Computed values

Formula; Case; Method; Remark; ¹⁷O C_Q [MHz]
amorphous InGaZnO4 of low density (5.53 g/cm³); "O atom (bonded to 1 In, 1 Ga and 1 Zn; 2.96 Å from the defect) at interstitial H (charge -1; as H on metal; nearest metals Zn at 1.7 Å, In at 1.9 Å, Ga at 3.1 Å, Ga at 3.4 Å and Zn at 3.4 Å)"; LAK on r²SCAN geometries; "such values missed their lab check; a learned potential made the glass; usually not the lowest form at this charge"; 5.02